Indium-site tin (Sn_In) in tetragonal In2MgS4 (space group I4_1/amd) (1 in 8) was studied in r²SCAN, where its calculated maximum gap around the Fermi energy equals 1.293 eV and its calculated occupied-unoccupied gap equals 0.000 eV.
hexagonal MoTiS4 (space group P-6m2) was studied in PBE+D3(BJ), where its density of states N(E) averaged over approximately EF ± 0.4 eV equals 0.229 states/eV per atom.
Within LDA+U, a (001)-oriented film of MgO (about 8 Å thick) is found to have a valence band maximum below the vacuum level of 5.6 eV.
Within r²SCAN, the (101) surface of tetragonal InRbTe2 (space group I4/mcm) (11.3 Å film) is found to have a valence band maximum below the vacuum level of 4.9 eV.
Within LDA, the (11-20) surface of rhombohedral ZnCu (space group R-3m) (3.9 Å film) is found to have an electron work function of 4.3 eV.
orthorhombic ordered Hf0.5Ti0.5Si (space group Pmc2_1) was studied in PBE, where its cell volume per atom equals 16 Å³ per atom.
Within PBEsol, a neutral In-on-Y antisite in YScInN3 (space group P3m1) (24-atom cell) is found to have a mean outward NN displacement Δr around the defect of 0.004 Å and a displacement d_max of the most displaced host atom of 0.039 Å.
zinc-blende Si0.5Ge0.5 was studied in LDA, where its calculated maximum gap around the Fermi energy equals 0.444 eV and its calculated occupied-unoccupied gap equals 0.444 eV. In experiments on Si0.5Ge0.5 (alloy, amorphous), the optical gap is 1.45 eV (film, hydrogenated a-Si,Ge:H, about 50 at.% Ge, glow discharge, Tauc plot).
A neutral nitrogen interstitial (N_i) in trigonal ordered Sc0.5Al0.5N (space group P3m1) (36-atom cell, from the pure elements) was studied in PBEsol, where its ΔEf equals 2.5 eV.
The neutral hydrogen vacancy (V_H) in rock-salt RbH (32-atom cell, H-rich) was studied in LDA (remark: doubtful: it includes the strain energy of another functional's geometry), where its ΔEf equals 0.8 eV.
S substituting for N in HfNb3C2N2 (space group P-6m2) (1 in 8) was studied in r²SCAN, where its density of states N(E) averaged over approximately EF ± 0.4 eV equals 0.362 states/eV per atom.
Within MACE-MPA-0 (machine-learned potential), rhombohedral Hg6CdSe2Te5 (space group R3m) is found to have a bulk modulus K of 37 GPa.
A neutral gallium-on-tellurium antisite defect (Ga_Te) (next to 1 Ga and 2 V) in monoclinic VGaTe4 (space group P2/m) (24-atom cell, from the pure elements) was studied in PBE+D3(BJ), where its ΔEf equals 0.9 eV.
Within PBEsol, the (001) surface of rutile-type WO2 (4.0 Å film) is found to have an avg. NN distance rNN of 1.947 Å, a z_max − z_min of the slab's atomic positions of 2.534 Å and a shortest interatomic distance d_min of 1.942 Å.
A neutral strontium-on-barium antisite defect (Sr_Ba) in rhombohedral ordered Ba0.5Sr0.5F2 (space group R-3m) (24-atom cell) was studied in PBE, where its mean outward NN displacement Δr around the defect equals -0.088 Å and its displacement d_max of the most displaced host atom equals 0.095 Å.
Within r²SCAN+D4, the (11-20) surface of rhombohedral AlLaO3 (space group R-3c) (8.0 Å film) is found to have a γ_surf of 1.7 J m⁻².